First-principles data

According to HSE06 (partly with r2SCAN force constants) + T-matrix and Boltzmann transport, Mg_Si in 4H-silicon carbide (1×10²⁰ cm⁻³ defects of charge -2 on quasi-cubic Si sites of the 4H lattice, at 300 K within the RTA, ignoring scattering by free carriers) (remark: the same calculation in r2SCAN missed its lab check on dopants that give free carriers; the defect's scattering is probably a little low) has a frequency below which phonons contribute 50% of κ_L of 3.9 THz and a phonon mean free path at 50% cumulative thermal conductivity of 1100 nm.